PBEsol gives F diffusion along the coincidence interface of Rh(111) with β-Si3N4(0001) (matched at 25:3 surface cells, rotated by 30°, Si3N4 strained by 2% and 2%) (remark: the same calculation in r2SCAN missed its lab check; an idealized interface) an Em of the substitutional F–Rh vacancy pair along [-101] of 2.53 eV and an Em of the substitutional F–Rh vacancy pair along [1-21] of 2.53 eV.